DFT results

Formula; System; Method; Remark; Absolute IR intensity A per cell (E ∥ surface, both directions summed) [km/mol]
amorphous SiO2 with a surface OH density of 4.1 nm⁻²; "band of the O-H stretch of weakly hydrogen-bonded OH bonded to Si (one mode per cell) at the reacting site before the step O-H* + O-Ru(EtCp)* → (O)2Ru* + EtCpH (earlier: Ru(EtCp)(dmpd) binds at O-H and loses dmpd as Hdmpd; dmpd = 2,4-dimethylpentadienyl), 1.5 nm² cell"; DFT-PBEsol; "not checked against measurements; one small patch, and a learned potential made the glass; rough, from few k-points"; 360